compound	space group	system	method	mean bond length d_B–As from the defect B to its 3 nearest As atoms (64-atom host supercell, 1×1×1 k-mesh) [angstrom]
zinc-blende GaAs	F-43m	B on Ga's site next to a vacancy of As, charge +1, Cs symmetry	PBEsol at r²SCAN's lattice	2.054